LAK on r2SCAN geometries gives a Zn atom (bonded to 4 O; 3.18 Å from the defect) at interstitial H (charge -1; as a hydroxyl; nearest metals Zn at 2.5 Å, In at 2.7 Å, Zn at 2.7 Å, Ga at 3.0 Å and Zn at 3.2 Å) in amorphous InGaZnO4 of low density (5.24 g/cm³) (remark: such values missed their lab check; a learned potential made the glass; metals trap two of the electrons, and in HSE06 such forms are almost never as stable as charge +1; includes a lasting rearrangement of the glass) a quadrupole coupling C_Q of ⁶⁷Zn of 18.5 MHz.